Simulation summary

r2SCAN meta-GGA run on Sc2CdS4 thiospinel finished: heat of formation = -1.83 eV atom⁻¹
CHGNet 0.3.0 (machine-learned potential) run on lanthanum aluminum fluoride LaAlF6 (Fm-3m, No. 225), -1% uniaxial strain along [110] finished: volume = 17.9 Å³ per atom
DFT (PBEsol) run on cubic spinel CoFe2O4, at 6 GPa finished: largest local spin magnetic moment μ_spin = 2.170 μ_B
DFT-LDA run on ordered Hf0.5Zr0.5Mg2 (Immm, No. 71) (remark: doubtful: it includes the strain energy of another functional's geometry) finished: heat of formation = 0.16 eV atom⁻¹
GW (G0W0@r²SCAN) run on Ba3SSe2 (P-3m1, No. 164), -1% biaxial strain in the (11-20) plane finished: calculated band gap = 3.38 eV
mBEEF run on LaMn2GeSi (I4mm, No. 107), spins alternating (100) planes (remark: doubtful: it includes the strain energy of another functional's geometry) finished: E − EFM (FM-initialized reference) = -305.9 meV per Mn atom
DFT (PBEsol) run on potassium sodium uranium fluoride K2NaUF6 (Fm-3m, No. 225) (remark: doubtful) finished: N(E) within ~0.2 eV of EF = 0.929 states/eV per atom, spin polarization near EF = 94.27 %
r2SCAN meta-GGA run on Ba2AgNiSb2 (P-6m2) finished: C13 = 29.36 GPa, C33 = 66.44 GPa, C44 = 25.96 GPa, largest local spin magnetic moment μ_spin = 0.281 μ_B, Poisson's ratio (Voigt–Reuss–Hill average) = 0.287, speed of sound (longitudinal, polycrystalline) = 3.595 km/s